Calculated properties

Q: What does HSE06 hybrid DFT give for the (100) surface of Ti2Ag (I4/mmm) (7.3 Å film)?
A: The electronic density of states near the Fermi level (within about 0.2 eV) is 0.675 states/eV per atom.

Q: What does r2SCAN meta-GGA give for an Au-on-Cu substitution in CuAgSc4 (P4/mmm) (1 of 4 replaced) (remark: doubtful)?
A: The energy of substitution is -1.39 eV.